With r2SCAN on r2SCAN+rVV10 geometries, we obtain for an unsupported 6-cation-layer (010) slab cleaved from ferroelectric o-HfO2 (Pca21) (P ∥ c, 1 H2O(ads) per face, 26 Å² cell) (remark: the same calculation in r2SCAN+rVV10 missed its lab check) a surface energy (mean of both faces, relative to the crystal and free H2O at 0 K) of 0.87 J/m2 and an energy change from the bare film (per H2O taken up, negative if favorable) of -1.994 eV.
Calculations on an unsupported 5-cation-layer ZrO2 (001) slab cleaved from the antipolar Pbca phase (clean slab, indexed to a 10.1 × 5.3 × 5.1 Å bulk cell) with LDA on r2SCAN+rVV10 geometries (remark: not checked against measurements) yield a surface energy (mean of both faces) of 1.93 J/m2, an energy relative to the bulk monoclinic (P21/c) phase of 666.0 meV per cation, an energy of the crystal that it was cut from relative to the bulk monoclinic (P21/c) phase of 26.4 meV per cation and a magnitude of the difference between its faces' vacuum levels of 0.00 eV.
Calculations on a free-standing (011) film of 8 cation layers cut from monoclinic (P21/c) Hf0.5Zr0.5O2 (Hf and Zr in alternate planes, at -1.5% biaxial strain, bare) with one-shot HSE06 on r2SCAN+rVV10 orbitals and geometries (remark: not checked against measurements) yield a surface energy (mean of both faces, relative to the equally strained crystal) of 1.57 J/m2, an energy relative to the bulk monoclinic (P21/c) phase without strain of 467.6 meV per cation and an energy of the equally strained crystal that it was cut from relative to the bulk monoclinic (P21/c) phase without strain of 21.1 meV per cation.